When the gas-phase dissociative electron attachment e⁻ + SbH2(SiH3) → SbH(SiH3)⁻ + H is calculated with PBE0-D3(BJ)//ωB97X-D3(BJ) (remark: not checked against measurements), the thermochemical threshold energy at 0 K is 0.99 eV.
When the OH⁻ + MoO2(OH) fragmentation channel in DEA to gaseous MoO2(OH)2 is calculated with CCSD(T)//ωB97X-D3(BJ) (remark: not checked against measurements; some of this molecule's thresholds have a large triples correction), the thermochemical threshold energy at 0 K is 2.83 eV.
We ran ωB97M-V//ωB97X-D3(BJ) on the gas-phase dissociative ionization e⁻ + Mo(NtBu)2H → Mo(NtBu)2⁺ + H + 2 e⁻ (remark: not checked against measurements) and found that its thermochemical threshold energy at 0 K is 9.39 eV.
We ran PBE0-D3(BJ)//ωB97X-D3(BJ) on the gas-phase dissociative electron attachment e⁻ + InCl2(OH) → InCl(OH)⁻ + Cl (remark: not checked against measurements) and found that its thermochemical threshold energy at 0 K is 0.81 eV.
When the gas-phase dissociative electron attachment e⁻ + InMe(SMe) → In(SMe) + CH3⁻ is calculated with r2SCAN-D4//ωB97X-D3(BJ) (remark: not checked against measurements), the thermochemical threshold energy at 0 K is 0.98 eV.
When the gas-phase ion-pair formation e⁻ + Ni(CO)3(PMe3) → Ni(CO)2(PMe3)⁻ + CO⁺ + e⁻ is calculated with PBE0-D3(BJ)//ωB97X-D3(BJ) (remark: not checked against measurements; the double hybrid and the other functionals disagree), the thermochemical threshold energy at 0 K is 14.82 eV.
We ran PBE0-D3(BJ)//ωB97X-D3(BJ) on the gas-phase dissociative ionization e⁻ + GaMe(OSiMe3) → GaMe + OSiMe3⁺ (rearranged) + 2 e⁻ (remark: not checked against measurements) and found that its thermochemical threshold energy at 0 K is 9.08 eV.
We ran ωB97M-V//ωB97X-D3(BJ) on the electron-induced heterolytic cleavage SnF3Cl → SnF2Cl⁺ + F⁻ in the gas phase (remark: not checked against measurements) and found that its thermochemical threshold energy at 0 K is 10.75 eV.